cubic AsLi3 (#225); DFT-PBEsol; theoretical band gap: 1.17 eV
rhombohedral Al4Cu (#166), keeping the AgAl4 lattice; DFT-r2SCAN; theoretical band gap: 0.00 eV
tetragonal ordered Cs1.5K0.5Se (#115); DFT-HSE06; theoretical band gap: 2.54 eV
triclinic AlAuIn2P2Sb2 (#1); r2SCAN+rVV10; theoretical band gap: 0.75 eV
CdHgZn2Se4 (Amm2); DFT-HSE06; theoretical band gap: 1.28 eV
trigonal AuNi2Sn2 (#156), at a pressure of 9 GPa; HSE12; theoretical band gap: 0.00 eV
monoclinic Ba2O8Sn3 (#12), +0.75% isotropic strain within the (001) plane; HISS; theoretical band gap: 4.90 eV
monoclinic Mo2N3V4 (#5); DFT-HSE06; theoretical band gap: 0.00 eV